DFT results

Crystal, Symmetry, System, Method, Remark, Result
fluorinated (-111) face of monoclinic-phase HfO2 carrying 18.3 fluorine atoms per square nanometer, -, "N atom (bonded to 2 C and Ta, and to Hf of the surface; N-C 1.48 to 1.49 Å, N-Ta 2.26 Å, N-surface Hf 2.28 Å) of intact adsorbed Ta(NMe2)5, areal coverage of 0.76 per square nanometer", r2SCAN on r2SCAN+rVV10 geometries, "the surface is metastable, as it has a lower form; a bond of the surface opens", "ground-state partial charge on N from Bader analysis -1.32 e; N Bader charge (core-hole state, incl. hole charge) -1.22 e; core-hole-induced increase in the adsorbate's Bader electron count (overestimates CT) 0.16"
m-ZrO2, -, "Ga_Zr-Cl_O pair, charge -1, spin 1/2, on the O site with 3 Zr at a mean 2.09 Å, about C1 symmetry, nucleus: Zr with 7 O at 2.05 to 2.30 Å, 5.64 Å from the atom with the most spin", DD-PBE0 on HSE06 geometries, not checked against measurements; this charge is never the stable one, quadrupole interaction constant eQV_zz/h for zirconium-91 -26.0 MHz
Zr2Al2O7 in non-crystalline form, -, "reaction Zr-O + H2 → Zr-H + H-O of one molecule with one Zr-O bond, for cleavage of one 2.23 Å bond selected for a low transition-state energy, where the attacked Zr has 7 O neighbors and the departing O has 3 Zr neighbors, with angles of 87° and 146° to the bond at that O", transition-state theory on r2SCAN+rVV10, not checked against measurements; a learned potential made the glass; other bonds change too; no tunnelling or back reaction, decadic logarithm of the kinetic prefactor in s⁻¹ with the zero-point vibrational term at 25 °C 13.8; decadic logarithm of the kinetic prefactor in s⁻¹ with the zero-point vibrational term at 400 °C 13.3; decadic logarithm of the kinetic prefactor in s⁻¹ with the zero-point vibrational term at 900 °C 13.0
alpha-quartz SiO2, P3_221, "Li_i-C_Si pair, most stable geometry for each charge state", HSE06, the supercell may bias an open shell's anisotropy; not checked against measurements, "defect level E(0/-1) − E_v, hydrostatic strain with ΔV/V₀ = -1.5% 5.762 eV; defect level E(0/-1) − E_v, hydrostatic strain with ΔV/V₀ = +1.5% 5.642 eV; ε(0/-1) − E_VBM at -2% biaxial (001) strain 5.976 eV; ε(0/-1) − E_VBM at +2% biaxial (001) strain 5.464 eV; (0/-1) charge transition level above the VBM at -1% strain under uniaxial stress along [100], most favorable defect orientation 5.753 eV; (0/-1) charge transition level above the VBM at +1% strain under uniaxial stress along [100], most favorable defect orientation 5.643 eV"
β-Si3N4(0001) functionalized with 6.0 NH2 and 6.0 NH per square nanometer, -, "reaction N-H* + BMe3 → N-BMe2* + CH4 (first ligand exchange), slab area 1.50 nm² per cell", r2SCAN+rVV10, -, TS bond length of the new H-C bond 1.38 Å; TS bond length of the new B-N bond 1.60 Å; saddle-point distance R(N···H) of the bond broken in the reaction 1.33 Å; saddle-point distance R(B···C) of the bond broken in the reaction 1.89 Å; TS imaginary frequency (lower bound) 1361 1/cm
amorphous InGaZnO4 with an areal OH density of 6.9 groups/nm², -, "reaction O-SiCl3* + H2O → O-SiCl2(OH)* + HCl (co-reactant's ligand exchange; following O-H* + SiCl4 → O-SiCl3* + HCl; the grafted Si is bonded to one O of the surface), periodic surface cell, 1.16 nm²", HSE06-D3(BJ)//r2SCAN+rVV10, r2SCAN+rVV10 missed its lab check on barriers; a lower path may exist; one patch of a glass that a learned potential made, activation energy from the adsorbed state 1.36 eV; apparent activation energy (TS relative to the separated reactants) 0.58 eV; ΔE‡_rev (adsorbed products) 1.04 eV
cubic Y2O3, Ia-3, "Fe_Y, charge 0, spin 5/2, on the Y site with 6 O at a mean 2.28 Å, about S6 symmetry, nucleus: Y with 6 O at 2.24 to 2.34 Å, 3.97 Å from the atom with the most spin, mean of 6 alike", PBEsol on HSE06 geometries, -, Voronoi spin population of the atom 0.005 electrons
rutile TiO2 with 1 Mg for Ti and 1 W for Ti in 16 formula units, -, "lowest arrangement found, stress-free, space group Fmm2, the ideal rutile cell's axes a ≤ b", PBEsol on r2SCAN+rVV10 geometries, not checked against measurements, "avg. Ti Born effective charge (BEC, aa component) 6.15 e; bb component of the Born effective charge tensor averaged over Ti sites 6.15 e; site-averaged BEC of Ti along c 7.46 e; avg. W Born effective charge (BEC, aa component) 8.67 e; bb component of the Born effective charge tensor averaged over W sites 8.67 e; site-averaged BEC of W along c 8.25 e"
unmodified titanium (0001), -, "ordered monolayer of the phosphonic acid C10H6F17O3P (R-PO(OH)2 → RPO3H* + ½ H2, R = 1H,1H,2H,2H-perfluorodecyl)", rev-vdW-DF2, "not checked against measurements; r2SCAN+rVV10's magnetism here may be an artefact; a small difference, which magnifies errors; at one density or more, a packing that reacted further is lower, so the layer may not last; at one density or more, without spin, though the layer may be magnetic", "reaction energy ΔE_r per molecule inserted into the monolayer (from 2.25 to 2.69 molecules/nm², negative if downhill) -4.3 eV"
zirconium at the Σ9 (221)[1-10] symmetric tilt grain boundary in fcc rhodium, -, "solute swapped for a Rh atom 1.7 Å from the plane of the boundary, one per 0.87 nm² of boundary area", r2SCAN, this method missed its lab check, "solute binding energy relative to a substitutional site in bulk Rh, negative if bound -0.10 eV"
hydroxylated α-Al2O3(0001) surface with 15.3 bridging OH groups per nm², -, "band of the O-H stretch of hydrogen-bonded OH bonded to two Al (one mode per cell) at the reacting site before the step O-H* + Si(nPr)Cl3 → O-Si(nPr)Cl2* + HCl, supercell cross-section 1.4 nm²", r2SCAN+rVV10, -, average length of the stretching bonds 0.973 Å; Cartesian IFC between the bonded atoms in the bond direction 43.7 eV/Å²; length of the H···O hydrogen bond 2.08 Å
"Si(100)-(2×1), with one H on each dimer atom", -, "etch step (*Si)2(*SiH)Si• + HCl(g) → (*Si)2(*SiH)SiCl + H(g) (the dangling bond taking Cl from HCl), 1.18 nm² cell", r2SCAN+rVV10, "its k-points omit Γ, so the gap may be too wide", "lowest unoccupied orbital energy ε_LUMO of the slab relative to E_vac (post-step, any volatile product removed) -3.78 eV"
BN, F-43m, "Mg_B-C_B pair, charge +1, spin 1/2, about Cs symmetry, nucleus: C with 4 N at 1.44 to 1.52 Å, part of the defect, 4.3 Å from the atom with the most spin", HSE06, -, ¹³C hyperfine A-tensor eigenvalue closest to zero 0.24 MHz; intermediate-magnitude principal value of the ¹³C hyperfine tensor -0.65 MHz; largest-magnitude principal component of the carbon-13 HFC tensor -0.68 MHz; core polarisation term of the ¹³C isotropic HFCC -0.17 MHz
amorphous Ga-Zn oxide (Ga:Zn = 5:1), -, "O atom (bonded to 3 Ga and 1 Zn; 3.72 Å from the defect) at an O vacancy (charge +2; the missing O was bonded to 3 Ga; nearest metals Ga at 1.7 Å, Ga at 2.4 Å, Ga at 2.7 Å, Ga at 2.9 Å and Ga at 3.2 Å)", HSE06 on r2SCAN geometries, such values missed their lab check; a learned potential made the glass, ¹⁷O C_Q 2.83 MHz
the gas-phase silylation Ta(CH3O)5 + SiH4 → Ta(CH3O)4(SiH3) + CH3OH, -, -, transition-state theory with Eckart tunneling on PBE0-D3(BJ)//ωB97X-D3(BJ), not checked against measurements, log₁₀[k_∞(100 °C)/(cm³ molec⁻¹ s⁻¹)] -29.9; log₁₀[k_∞(200 °C)/(cm³ molec⁻¹ s⁻¹)] -26.5; log₁₀[k_∞(300 °C)/(cm³ molec⁻¹ s⁻¹)] -24.1; log₁₀[k_∞(400 °C)/(cm³ molec⁻¹ s⁻¹)] -22.5
4H-SiC, -, "P_C-F_C pair, 4H polytype, charge +1, spin 1/2, on the quasi-cubic site of C and the quasi-cubic site of C, about C1 symmetry, nucleus: Si with 4 C at 1.87 to 1.90 Å, 2.98 Å from the atom with the most spin", HSE06, -, Voronoi spin population of the atom 0.017 electrons; atomic s spin population ρ_s (PAW sphere) 0.002 electrons; p contribution to the site's PAW-sphere spin magnetisation 0.002 electrons; atomic d spin population ρ_d (PAW sphere) 0.004 electrons
amorphous oxide with a metal composition of In:Ga:Zn = 5:1:6, -, "H atom (neighbours In at 1.77 Å (which has 5 O), In at 1.90 Å (5 O); nearest O at 2.20 and 2.55 Å) at interstitial H (charge -1; as H on metal; nearest metals In at 1.8 Å, In at 1.9 Å, In at 2.8 Å, Ga at 3.1 Å and In at 3.5 Å)", HSE06 on r2SCAN geometries, "such values missed their lab check, which had only other elements; a learned potential made the glass; usually not the lowest form at this charge; includes a lasting rearrangement of the glass", C_Q(²H) 0.068 MHz; asymmetry η_Q of the quadrupole coupling tensor 0.30
amorphous oxide with a metal composition of In:Ga:Zn = 2:2:1, -, "O atom (neighbours Ga at 1.84 Å (which has 4 O), In at 2.11 Å (5 O), In at 2.22 Å (5 O)), quenched, defect-free, sample ID 6, 1 eV broadening applied, energy calibrant: measured ZnO peak", r2SCAN with half a core hole, not checked against measurements; a learned potential made the glass, O K-edge σ_abs at peak 1 of 3 1.11 Mb; σ_abs at O K-edge peak 2 of 3 1.13 Mb; oxygen K-edge X-ray absorption cross section at peak 3 of 3 0.47 Mb
a-InGaO (In:Ga = 2:1), -, "O atom (bonded to 2 In and 1 Ga at 1.93 to 2.15 Å), quenched, defect-free, sample ID 8", LAK on r2SCAN geometries, such values missed their lab check; a learned potential made the glass, ¹⁷O C_Q 3.47 MHz
W(110) (clean surface), -, "Al atom (bonded to 3 C, and to 3 W of the surface) of intact adsorbed AlEt3, areal coverage of 0.88 per square nanometer", RPBE ΔSCF on r2SCAN+rVV10 geometries, "its lab check passed, but had no case like this; its calibration, in a metal, may not carry over; at best metastable, as a reacted form is lower", "E_B(Al 2p3/2) (E_F = 0, calibrated to one experimental line) 72.42 eV"
GaP, -, "Au_Ga, charge +1, spin 3/2, about Td symmetry, nucleus: Au with 4 P at 2.42 Å, part of the defect and with the most spin", HSE06, "transition-metal guests' couplings missed their lab check; the ground state is unsure; the orbital term is left out, and may be large", ¹⁹⁷Au principal hyperfine coupling constant of smallest magnitude -59.7 MHz; ¹⁹⁷Au principal hyperfine coupling constant of intermediate magnitude -59.7 MHz; ¹⁹⁷Au principal hyperfine coupling constant of largest magnitude -59.7 MHz; core-polarisation part of the ¹⁹⁷Au Fermi-contact coupling -15.2 MHz
"reactant complex (MoOCl4 + SiH3OSiOSiH3 → MoO(SiCl(OSiH3)2)Cl3, gas phase)", -, "singlet; second reactant: a molecular model of a twofold Si, which is a silylene; surface modeled: silica", ωB97M-V//ωB97X-D3(BJ), not checked against measurements, relative enthalpy at 298 K (vs. separated reactants) -47.2 kJ mol⁻¹
"bare tetragonal W2N(001), of the β-Mo2N type", -, "etch step HCl(g) → Cl (on 1 W) + H (on 1 W) (HCl splitting its H-Cl bond, starting over W and N), 1.46 nm^2 surface supercell", r2SCAN+rVV10, "the surface is metastable, as it has a lower form", "ΔE_ZPE for the reaction, from isolated reactants to product 0.06 eV"
C, Fd-3m, "Be on C's site next to Sn on C's site, charge +1, spin 1/2, about Cs symmetry, nucleus: C with 4 C at 1.50 to 1.55 Å, 1.5 Å from the atom with the most spin, mean of 2 alike", r2SCAN on HSE06 geometries, in a test radical the isotropic part was over 25% off the all-electron value, "isotropic ¹³C hyperfine coupling constant -6.30 MHz; dipolar part of the ¹³C hyperfine interaction, (A∥ − A_iso)/2 1.27 MHz"
Co(0001) (clean surface), -, "C atom (in C2H5N; bonded to 3 H and N) of the adsorbed product of the step NMe2* → MeN=CH2* + H* (earlier: NMe2 is adsorbed alone), areal coverage of 1.19 per square nanometer", r2SCAN ΔSCF on r2SCAN+rVV10 geometries, not checked against measurements; the product may have lower forms, "core-level C 1s binding-energy shift (relative to C bonded to 3 H and N in gaseous HNMe2, after adding the adsorbate-free surface's work function) -0.97 eV; initial-state part of the C 1s shift (relative to C bonded to 3 H and N in gaseous HNMe2, after adding the adsorbate-free surface's work function) 1.64 eV; final-state (screening) part of the C 1s shift (relative to C bonded to 3 H and N in gaseous HNMe2, after adding the adsorbate-free surface's work function) -2.61 eV"
Mn at the hcp Ru Σ7(0001) twist boundary, -, segregant areal density 0.75 nm^-2, RPBE, the same calculation in r2SCAN missed its lab check, "E_seg at the most stable site (reference: most stable site in bulk Ru, negative = bound) -0.20 eV"
amorphous oxide with a metal composition of In:Ga:Zn = 10:1:1, -, "O atom (bonded to 2 In and 1 Ga; 2.61 Å from the defect) at interstitial H (charge -1; as H on metal; nearest metals In at 1.8 Å, Zn at 2.2 Å, In at 2.8 Å, In at 3.2 Å and In at 3.2 Å)", HSE06 on r2SCAN geometries, such values missed their lab check; a learned potential made the glass; usually not the lowest form at this charge; includes a lasting rearrangement of the glass, ¹⁷O C_Q 5.27 MHz
a-InGaO (In:Ga = 1:2), -, "O atom (bonded to 3 In; 3.76 Å from the defect) at an O vacancy holding one H (charge -1; as H on metal; the missing O was bonded to 1 In and 3 Ga; nearest metals Ga at 1.7 Å, Ga at 1.9 Å, Ga at 2.2 Å, In at 2.5 Å and Ga at 3.4 Å)", HSE06 on r2SCAN geometries, "such values missed their lab check; a learned potential made the glass; it may ionize in a larger cell; metals trap two of the electrons, and in HSE06 such forms are almost never as stable as charge +1", ¹⁷O C_Q 4.78 MHz
"(Mg, Nb):ZrO2, antipolar orthorhombic Pbca, Mg/(all cations) = 6.25%, Nb/(all cations) = 12.5%", -, "unstressed, disorder represented by a single Zr26Nb4Mg2O64 quasirandom cell", PBEsol, not checked against measurements, computed energy gap (counting any defect levels) 2.77 eV
C_O + H near the interface of amorphous HfO2 on amorphous InGaZnO4, -, 1.0 Å into the a-InGaZnO4 from interface 2, r2SCAN, one site in one model; the passivant doesn't stay bonded at the defect; this method missed its lab check, "d(O-H), q = +7 0.975 Å; ω_e of the O-H stretch, charge state +7 3559 1/cm; anharmonic O-H stretch wavenumber, charge state +7 3334 1/cm; harmonic ν̃(O–D) for defect charge +7 2591 1/cm; anharmonic ν(O-D), q = +7 2472 1/cm"
interstitial O near the interface of amorphous Al2O3 on bixbyite In2O3(001), -, "5.0 Å into the amorphous Al2O3 from interface 1, bonded to 2 Al + 1 O at charge 0, bonded to 3 Al at charge -2", r2SCAN, one site in one model; its depth differs with its charge; the same calculation in HSE06 missed its lab check, effective correlation energy U_eff at charge state -1 -0.35 eV
molybdenum interstitial in amorphous Na2Si2O5, -, "net charge 0, mean of per-cell minimum-energy sites", r2SCAN, not checked against measurements; a learned potential made the glass, solution energy referenced to bulk Mo 3.62 eV; solution energy (atomic Mo reference) -2.00 eV